Calculated properties

amorphous SiO₂ with 4.1×10¹⁴ OH/cm², reaction C4H7O2* + H* → C3H8 + CO2* at a full inhibitor layer of butanoic acid (bound by nPrCOOH + OH* → C4H7O2* + H2O; 3.4 per nm²), supercell area of 1.45 nm²; optB88-vdW//r2SCAN+rVV10 (remark: r2SCAN+rVV10 missed its lab check on layers' densities and losses; a higher saddle may lie on the way; one patch of a glass that a learned potential made; the slab has a lower form); reaction barrier 3.34 eV